Computed values

ZnCo4FeO8 [R3m] by PBE+U (remark: doubtful: it includes the strain energy of another functional's geometry) => enthalpy of mixing ΔH_mix from the F-43m end members Fe5ZnO8 and Co5ZnO8 -14.88 meV/atom
Bi2Sb2SeTe5, neutral Te antisite on the Bi site in a sheet, 20-atom supercell by DFT-HSE06 (remark: doubtful) => M_tot per cell 0.500 μB, maximum atom-resolved spin moment 0.145 μB
sodium lanthanum disulfide(1 1 0) slab [I41/amd], 4.1 Å slab by DFT-PBE => conduction band minimum below the vacuum level 1.72 eV
Ga5Sb2P2As [Pm] by revPBE (remark: doubtful: it includes the strain energy of another functional's geometry) => enthalpy of mixing ΔH_mix from the R3m end members Ga5P4As and Ga5Sb4As 43.19 meV/atom
VTa2N3 [P-6], Ta-site Hf (6-fold site), with 8.33% hafnium by DFT-r2SCAN => mean density of states in a window of roughly ±0.4 eV centred on E_F 0.174 states/eV per atom
Hf4ZrC2N3 [Imm2], (010) surface, 4.6 Å film by DFT-PBE => work function φ 2.74 eV
lead(II) selenide [Cmcm], 2D form, number of layers: 2 by DFT-PBE => computed bandgap energy 1.06 eV [experimental value: bulk PbSe (phase not stated): band gap = 0.27 eV (300 K, at L point)]
half-Heusler RuTaSb, neutral Ta antisite on the Sb site, 24-atom supercell, elemental reference states by DFT-PBEsol => E_form 2.26 eV
WNbS2Se2 [P3m1] by PBE+D3(BJ) => lattice parameter along the a axis 3.286 Å, c-axis lattice parameter 12.35 Å
Ga3B4As7 [Cm], neutral vacancy on the As sublattice (site 5 of 7), 42-atom supercell by PBEsol+D3(BJ) (remark: doubtful: the moment doesn't fit the electron count, so bands are partly filled on this k-mesh) => M_tot per cell 0.672 μB, maximum atom-resolved spin moment 0.103 μB
W2S3Se [Pm], 2D form, 1L by DFT (LDA) => computed bandgap energy 1.80 eV
zinc germanium dinitride [R3m], neutral vacancy on the Ge sublattice, biaxially strained by -0.8% in the (0001) plane (ordered-cell indices), supercell of 28 atoms by DFT-PBE (remark: doubtful: the moment doesn't fit the electron count, so bands are partly filled on this k-mesh) => M_tot per cell 1.778 μB, maximum atom-resolved spin moment 0.708 μB
Al8Ni4NbTaTi2 [Fmm2] by SevenNet-l3i5 (machine-learned potential) => volume 14.3 A^3/atom
AgLiF2 [I-42d], Li-site Zn, 1 in every 8 substituted by MACE-MPA-0 (machine-learned potential) => substitutional energy 1.58 eV
orthorhombic perovskite barium titanium oxide, Ba-site Na, +1% (001) epitaxial strain, dopant fraction 1/6 by DFT (LDA) => lattice parameter along the a axis 3.974 Å, b lattice parameter 5.662 Å, c-axis lattice parameter 5.531 Å, avg. dopant–NN distance (12 neighbors) 2.816 Å, relative change in volume per atom -0.985 %
L12 In3Y(1 1 1) slab, 10.5 Å slab by DFT-PBEsol => surface formation energy 0.84 J m-2
hcp gold(0001) slab, 7.3 Å slab by DFT-PBE (remark: doubtful: the k-mesh, or the interpolation on it, may be too coarse) => work function φ 5.30 eV [experimental value: Au (Fm-3m): work function = 4.9 eV (293 K, typical value)]
Hf3S2Se2Te2 [C2/m], 2D form, 1L by rev-vdW-DF2 => mean density of states in a window of roughly ±0.2 eV centred on E_F 0.172 states/eV per atom
FeNi(10-10) slab [R-3m], 5.0 Å slab by DFT-PBEsol => work function φ 4.66 eV
hafnium titanate [Pmc21], neutral interstitial Cu atom, 24-atom supercell by DFT-r2SCAN (remark: doubtful) => M_tot per cell 1 μB, maximum atom-resolved spin moment 0.258 μB
Pt3SnS6Se2 [P3m1], Se-site I (site 2 of 2), 1 in every 6 substituted by PBE+D3(BJ) => lattice parameter along the a axis 3.658 Å, c-axis lattice parameter 20.29 Å, avg. dopant–NN distance (3 neighbors) 2.684 Å, relative change in volume per atom 1.697 %
YOI [P4/nmm], sheet, 3 layers by DFT (LDA) => cleaving energy 0.18 J m-2
Ti2PtZn [P4mm], (110) surface, 6.8 Å film by DFT-PBE => work function φ 4.41 eV
Ga2SeS [P63mc], 2D form, 1L by PBE+D3(BJ) => directionally averaged hole effective mass (harmonic mean) 3.194 mₑ